First-principles data

* half-Heusler LiZnSb, tin dopant on an antimony site, 1 out of 8: HSE03 calculated largest energy gap near the Fermi level 0.991 eV, calculated highest occupied to lowest unoccupied eigenvalue gap 0.000 eV